DFT results

According to r2SCAN meta-GGA, S substituting for Ti at the coincidence interface of C54 TiSi2(001) with Ta-terminated WC-type TaN(0001) (substituting on the most open Ti site, one solute atom per 1.38 nm², matched at 7:19 surface cells, rotated by 4.2°, TaN strained by -1.2% and -1.8%, with a the shortest axis and c the longest) (remark: not checked against measurements; an idealized interface, with no sites tried inside the TaN; the host has moments that may be an artifact) has a segregation energy E_seg (zero: solute substituting in bulk TiSi2, negative: bound) of -2.90 eV. According to optB88-vdW//rev-vdW-DF2, the reaction CH4* → CH3* + H* on Si-terminated NbSi2(10-12) (remark: the same calculation in rev-vdW-DF2 missed its lab check; the surface itself rearranges) has a forward barrier Ea,fwd, referenced to the adsorbed reactant of 1.18 eV and a transition-state energy referenced to the vapour-phase reactant of 1.00 eV. According to r2SCAN ΔSCF on r2SCAN+rVV10 geometries, an F atom (bonded to Hf of the surface; accepting an H bond from O) of reacted HF (split into F (on Hf) and H (on O)) on OH-terminated amorphous HfO2 (6.7 OH nm⁻²) (coverage 0.84 per nm²) (remark: its lab check passed, but had no case like this; one small patch, and a learned potential made the glass; other products may be lower) has a F 1s core-electron binding energy (CEBE) from the adsorbate-free substrate's vacuum level on a scale anchored to one measured line of 688.76 eV. According to a collision-limit estimate on CCSD(T)//PBE0-D3(BJ), the gas-phase reaction GeF4(thf) → GeF4 + THF (thf: tetrahydrofuran) (remark: not checked against measurements) has an upper limit of log10 k∞ (k∞ in s⁻¹) at 200 °C of 11.8 and an upper limit of log10 k∞ (k∞ in s⁻¹) at 300 °C of 12.9. According to DFT (PBEsol), a vanadium-for-Mo substitution in tetragonal MoSi2 (remark: not checked against measurements) has a change in defect formation energy at -1.5% volumetric strain under hydrostatic deformation of -53 meV, a change in defect formation energy at +1.5% volumetric strain under hydrostatic deformation of 48 meV, a strain-induced change in formation energy, (001) biaxial strain of -2% of -177 meV, a strain-induced change in formation energy, (001) biaxial strain of +2% of 149 meV, a strain-induced shift in formation energy, uniaxial stress along [100], ε = -1% of -34 meV and a strain-induced shift in formation energy, uniaxial stress along [100], ε = +1% of 26 meV. According to PBEsol ΔSCF on r2SCAN+rVV10 geometries, a C atom (in C4H10Al; bonded to 2 H, C and Al; C-C 1.54 Å, C-Al 1.96 Å) of the adsorbed product of the step O-H* + AlEt3 → O-AlEt2* + C2H6 on α-cristobalite SiO2(101) slab with single (Q3) silanols at a coverage of 4.9 nm⁻² (coverage 0.61 per nm²) (remark: not checked against measurements; the product may have lower forms) has a C 1s BE shift from C bound to 2 H, C and Al in gas-phase TEAl of -0.76 eV. According to r2SCAN+rVV10, the reaction Cu(CH3COO)* + H* (on O) → Cu vacancy holding 1 H + Cu(CH3COO)(g) at a top Cu atom (originally bonded to 1 O) on clean Cu2O(111) (1.24 nm² cell) (remark: not checked against measurements; a state may be metastable; another spin state is close in energy; its electronic state is in doubt) has a desorption energy of the etching product of 3.87 eV. According to RPBE on rescaled PBEsol geometries, a free-standing [110] nanowire (d = 0.46 nm) of AlCo in Pm-3m (6 atoms per repeat, as Al3Co3) (remark: partly reconstructed from the ideal cut) has a highest atom-resolved magnetic moment of 1.66 μB, a lowest site magnetic moment (largest moment taken as positive) of -0.04 μB and a signed sum of atomic magnetic moments in the 6-atom cell of 3.25 μB. According to ωB97M-V/C-PCM//B3LYP-D4, the aqueous cleavage of the Si-C bond of Si(CH2SiH3)(OH)2-CH2SiH3 (a cluster model of SiC or SiCO) by F⁻ (3 further explicit waters, etchant at 1 mol/L, associative path) (remark: this method missed its lab check; the change with temperature is unreliable) has a log10 of the Eyring rate constant per bond (s⁻¹) at 80 °C and 1 M etchant of -8.5. At the HSE06 on r2SCAN geometries level, a Zn atom (bonded to 3 O; to 4 O without the defect; 1.70 Å from the defect) at an O vacancy (charge 0; the missing O was bonded to 2 Ga and 1 Zn; nearest metals Ga at 1.4 Å, Ga at 1.6 Å, Zn at 1.7 Å, Zn at 3.3 Å and Zn at 3.4 Å) in amorphous gallium zinc oxide with an atomic Ga:Zn ratio of 1:5 (remark: such values missed their lab check; a learned potential made the glass) shows a ⁶⁷Zn quadrupolar coupling constant C_Q of 21.0 MHz. According to ωB97M-V/SMD//B3LYP-D4, the aqueous cleavage of the In-O bond of InF2(H2O)-OIn(OH)2(H2O) (a cluster model of In2O3) by acid hydrolysis with H3O⁺ (3 further explicit waters, etchant at 1 mol/L, hydrolysis) (remark: this method missed its lab check; includes the metal's uptake of water; the metal may hold too few waters; forms with a further bridge, which can be much lower, were left out) has a Gibbs free energy of association of the separated reactants into the reactant complex at 25 °C of -96.5 kJ mol⁻¹, a relative Gibbs free energy of the In–O cleavage TS at 25 °C (separated reactants = 0) of -43.2 kJ mol⁻¹ and a Gibbs energy ΔG of the post-reactive complex relative to the reactants at infinite separation (25 °C) of -56.5 kJ mol⁻¹. At the PW6B95-D3(BJ)//ωB97X-D3(BJ) level, the gas-phase reaction H2O + Si(NH2)(OSiH3)3 → NH3 + Si(OH)(OSiH3)3 (second reactant: a molecular model of an amino group on oxide; surface modeled: silicon oxynitride) (remark: not checked against measurements) shows an enthalpic barrier at 298 K from infinitely separated reactants along the singlet reaction path of 78.8 kJ mol⁻¹. According to DFT (PBEsol), a Mg-for-Al substitution in CsCl-type AlNi (remark: not checked against measurements) has a relaxation volume ΔV_rel of 3.2 Å3, a dE_f/dε for biaxial strain in the (001) plane, tension positive of -24 meV/% and a ∂E_form/∂ε for [100] uniaxial loading with free lateral relaxation, tensile strain positive of -7 meV/%. According to rev-vdW-DF2, the copper (111) surface with adsorbed NH3 (0.9 nm² cell) has an electron work function at a surface coverage of 4.4 nm⁻² of 2.70 eV, an adsorbate Bader charge, averaged over the adlayer, at 4.4 adsorbates/nm² of 0.00 e, an electron work function at a surface coverage of 6.7 nm⁻² of 2.60 eV and an adsorbate Bader charge, averaged over the adlayer, at 6.7 adsorbates/nm² of -0.05 e. At the B2GP-PLYP-D3(BJ)//ωB97X-D3(BJ) level, gaseous SnH3F (name: fluorotrihydridotin) (remark: not checked against measurements) shows a vertical IP of 11.92 eV, an IP_ad (cation rearranges during geometry optimization) of 9.08 eV, an adiabatic electron affinity EA_ad of 0.14 eV and an anion vertical electron detachment energy (VEDE) of 1.80 eV. According to DD-PBE0 on HSE06 geometries, a vacancy of Si next to interstitial H in 3C-SiC in F-43m (3C polytype, charge -1, spin 1, about C3v symmetry, nucleus: Si with 4 C at 1.88 to 1.89 Å, 4.65 Å from the atom with the most spin, mean of 6 alike) has a net unpaired spin inside the atomic Voronoi polyhedron of 0.004 electrons.